Simulation summary

The 197Au Mössbauer spectrum of NbRhPdAu in I$\bar{4}$m2, #119 was studied in r2SCAN, where its Au quadrupole splitting equals -1.46 mm/s, its gold electric field gradient (V$_{zz}$) equals -13.7 ×10²¹ V/m² and its quadrupole asymmetry parameter for gold equals 0.00.
The 197Au Mössbauer spectrum of Pd3AuSb8 in R-3 was studied in r2SCAN, where its Au quadrupole splitting equals -0.21 mm/s, its gold electric field gradient (V$_{zz}$) equals -1.94 ×10²¹ V/m² and its quadrupole asymmetry parameter for gold equals 0.00.
Within r²SCAN + SOC, Sc$_2$CoNi$_2$ in Immm, #71 is found to have a Sc orbital moment for magnetization along the a axis of -0.006 μ_B.
N-type conduction in LiYF$_4$ in I4$_1$/a, #88 was studied in HSE06 + SOC, where its S (600 K, doping 1e+18 cm⁻³) equals -626 uV/K, its S (600 K, doping 1e+19 cm⁻³) equals -430 uV/K, its S (600 K, doping 1e+20 cm⁻³) equals -248 uV/K and its S (600 K, doping 1e+21 cm⁻³) equals -125 uV/K.
Y3Fe2Al3O12 in Ia-3d (at 300 K) was studied in r²SCAN+U, where its cutoff frequency for 50% of the phonon heat transport in 100 nm grains equals 72 cm^-1 and its cutoff frequency for 90% of the phonon heat transport in 100 nm grains equals 229 cm^-1.
Within r²SCAN + SOC, CaCoAuP in P4/nmm, #129 is found to have an orbital moment per Co atom (M ∥ c) of 0.010 μ_B and a Co orbital moment for magnetization along the a axis of 0.013 μ_B.
Within r²SCAN+rVV10, monolayer BiOI on 1T-TaSe2 is found to have a vacuum level shift on adding the 2D layer of -0.076 eV.
K$_2$CuAuBr$_6$ in I4/mmm, #139 was studied in r²SCAN+rVV10, where its gold electric field gradient (V$_{zz}$) equals 0.36 ×10²¹ V/m², its quadrupole asymmetry parameter for gold equals 0.00, its magnitude of e²qQ/h at the Au site equals 4.77 MHz and its highest NQR transition frequency for Au equals 2.39 MHz.
Within r²SCAN + SOC, SrMn2C2 in I4/mmm is found to have an orbital moment per Mn atom (M ∥ c) of 0.023 μ_B and a Mn orbital moment for magnetization along the a axis of 0.011 μ_B.
The $\mathrm{Sr_{La}}$–$\mathrm{Mg_{Al}}$ center in rhombohedral LaAlO$_3$ in R$\bar{3}$c, #167 was studied in HSE06 (remark: the host may rearrange around Mg_Al–Sr_La(+1); a level of Mg_Al–Sr_La may be missing), where its ε(1+/0) − E$_v$ equals 0.18 eV and its E$_c$ − ε(1+/0) equals 5.28 eV.
Within HSE06 + SOC, Bi$_2$Se$_2$S in R$\bar{3}$m, #166 is found to have a 900 K thermoelectric power (TEP) without doping of -49 uV/K.
N-type conduction in PbTe in P6$_3$/mmc, #194 was studied in HSE06 + SOC, where its S (900 K, doping 1e+19 cm⁻³) equals -6 uV/K.
Within r²SCAN + SOC, Fe$_{12}$Ge$_3$As$_2$ in R32, #155 is found to have a magnetic anisotropy constant K of -1.05 MJ/m³ and a magnetocrystalline anisotropy energy of -0.12 meV per magnetic atom.
Within r2SCAN, V2RhIr3 in Cmmm is found to have a quadrupole asymmetry parameter for rhodium of 0.54.
CsCeTeSe in P$\bar{3}$m1, #164 was studied in r²SCAN+rVV10, where its occupation n_5p per Cs atom equals 6.0, its centre of gravity of the occupied Cs 5p states with respect to the top of the valence band equals -9.35 eV, its occupation n_5d per Ce atom equals 1.7, its occupation n_4f per Ce atom equals 1.2, its centre of gravity of the occupied Ce 4f states with respect to the top of the valence band equals -0.28 eV and its occupation n_5s per Te atom equals 1.7.
Within r2SCAN, Co4Ni15Al in P4/mmm is found to have an average volume of cobalt atoms by Bader partitioning of 10.3 Å^3, an average volume of nickel atoms by Bader partitioning of 11.2 Å^3 and an average volume of aluminum atoms by Bader partitioning of 4.9 Å^3.
Within r²SCAN with HSE06 band edges, a vanadium-on-Mg substitution in Ca$_4$MgSi$_2$N$_6$ in Fddd, #70 (in the growth limit that most favours this defect) is found to have an E$_{form}$ at the VBM (q = +3) of -1.70 eV and an E$_{form}$ at the VBM (q = +1) of -0.54 eV.
The 189Os Mössbauer spectrum of Sm$_3$OsO$_7$ in Cmcm, #63 was studied in r2SCAN, where its electric quadrupole interaction parameter eQV_zz for osmium equals 10.14 mm/s, its osmium electric field gradient (V$_{zz}$) equals 14.2 ×10²¹ V/m² and its quadrupole asymmetry parameter for osmium equals 0.49.
Within r2SCAN, LaZnIn in P6$_3$/mmc, #194 is found to have a Curie temp. of 27 K, a mean-field transition temperature T$_{MF}$ of 31 K and a paramagnetic Curie temperature θ$_p$ of 31 K.
Within r2SCAN, Ac2HgOsO8 in C2/m is found to have an osmium electric field gradient (V$_{zz}$) of 7.43 ×10²¹ V/m², a quadrupole asymmetry parameter for osmium of 0.25, a magnitude of e²qQ/h at the Os site of 154 MHz and a highest NQR transition frequency for Os of 78.0 MHz.
Within r2SCAN, the 197Au Mössbauer spectrum of HgAu$_2$F$_8$ in P4/mcc, #124 is found to have an Au quadrupole splitting of -2.36 mm/s, a gold electric field gradient (V$_{zz}$) of -22.2 ×10²¹ V/m² and a quadrupole asymmetry parameter for gold of 0.14.
Within r2SCAN, K$_3$Na$_2$AgF$_9$ in C2/m, #12 is found to have a Curie temp. of 8.9 K, a mean-field transition temperature T$_{MF}$ of 11 K, a paramagnetic Curie temperature θ$_p$ of 11 K and a magnon bandwidth W of 14 meV.
Within r²SCAN + SOC, CrMnB in C2/c, #15 is found to have a Cr orbital moment for magnetization along [0.44 0 1] of -0.004 μ_B, a Mn orbital moment for magnetization along [0.44 0 1] of 0.017 μ_B, an orbital moment μ$_L$ of Cr for b-axis magnetisation of -0.006 μ_B and an orbital moment μ$_L$ of Mn for b-axis magnetisation of 0.013 μ_B.
Mn6Co5Ir in Immm was studied in r2SCAN, where its iridium electric field gradient (V$_{zz}$) equals 2.01 ×10²¹ V/m², its quadrupole asymmetry parameter for iridium equals 0.49, its magnitude of e²qQ/h at the Ir site equals 39.7 MHz and its highest NQR transition frequency for Ir equals 20.7 MHz.
Within r²SCAN with HSE06 band edges, the $\mathrm{Cu_{i}}$ defect in Li$_2$O in Fm$\bar{3}$m, #225 (in the growth limit that most favours this defect) (remark: further charges may be stable) is found to have an energy of defect formation with the Fermi level at the gap centre of 4.24 eV.
Within r²SCAN with HSE06 band edges, the $\mathrm{S_{O}}$ defect in rh-In$_2$O$_3$ (in the growth limit that most favours this defect) (remark: further charges may be stable) is found to have an E$_{form}$ at the VBM (q = +1) of 0.53 eV.
Within r²SCAN+rVV10, Ca$_5$Si$_2$Bi$_2$ in Cmce, #64 is found to have an electronic density of states N(E$_F$) with SO coupling of 0.63 per eV per atom.
Zr$_3$Au$_2$Zn$_4$ in C2/m, #12 was studied in r2SCAN, where its gold electric field gradient (V$_{zz}$) equals 22.3 ×10²¹ V/m², its quadrupole asymmetry parameter for gold equals 0.01, its magnitude of e²qQ/h at the Au site equals 294 MHz and its highest NQR transition frequency for Au equals 147 MHz.
AuPuF6 in P-1 was studied in r2SCAN, where its Au spin moment magnitude (with SOC) equals 0.54 μ_B and its Pu spin moment magnitude (with SOC) equals 3.46 μ_B.
Sc$_2$ZrNiAu$_2$Al$_3$ in Amm2, #38 was studied in r2SCAN, where its gold electric field gradient (V$_{zz}$) equals -11.7 ×10²¹ V/m², its quadrupole asymmetry parameter for gold equals 0.99, its magnitude of e²qQ/h at the Au site equals 155 MHz and its highest NQR transition frequency for Au equals 89.3 MHz.
Within HSE06, Tl$_2$MnSiS$_4$ in P$\bar{1}$, #2 is found to have a calculated bandgap energy of 2.9 eV.
LaMg$_2$Pt in Cmcm, #63 was studied in r2SCAN, where its quadrupole asymmetry parameter for lanthanum equals 0.30.